{"formula": "Σ = 5 (310) boundary in copper containing boron in interstitial void 1", "xc": "PET-MAD (a learned potential)", "segregation energy per point defect [eV]": -1.40, "grain boundary energy [J/m^2]": -0.167, "excess volume V_ex [angstrom]": 0.473}
{"formula": "a Σ9(221) grain boundary in Ir with Si for its roomy atom", "xc": "PET-MAD (a learned potential)", "segregation energy per point defect [eV]": -0.898, "grain boundary energy [J/m^2]": 0.519, "excess volume V_ex [angstrom]": 0.788}
{"formula": "(10-14) GB in Ru (configuration 2) with three C interstitials at sites 1, 2 and 3", "xc": "PET-MAD (a learned potential)", "segregation energy per point defect [eV]": -0.626, "grain boundary energy [J/m^2]": 0.511, "excess volume V_ex [angstrom]": 0.746}
{"formula": "a Σ5(310) grain boundary in Mo with F for its tight atom", "xc": "PET-MAD (a learned potential)", "segregation energy per point defect [eV]": -2.99, "excess volume V_ex [angstrom]": 0.802}